{"formula": "Al5CuSc", "sg": "#123", "xc": "r2SCAN", "shortest Cu–Al bond length [angstrom]": 2.49, "shortest Al–Al distance [angstrom]": 2.74, "shortest Sc–Al bond length [angstrom]": 2.87}
{"formula": "DyPm2K3S6", "sg": "#12", "xc": "r2SCAN+rVV10", "shortest Dy–S bond length [angstrom]": 2.77, "shortest Pm–S bond length [angstrom]": 2.83, "shortest K–S bond length [angstrom]": 3.16}
{"formula": "Zn6AuRh", "sg": "#69", "xc": "r2SCAN", "shortest Rh–Zn bond length [angstrom]": 2.61, "shortest Zn–Zn distance [angstrom]": 2.66, "shortest Au–Zn bond length [angstrom]": 2.70}
{"formula": "Be2ZnNa2O4", "sg": "#12", "xc": "r2SCAN", "shortest Be–O bond length [angstrom]": 1.59, "shortest Zn–O bond length [angstrom]": 2.03, "shortest Na–O bond length [angstrom]": 2.42}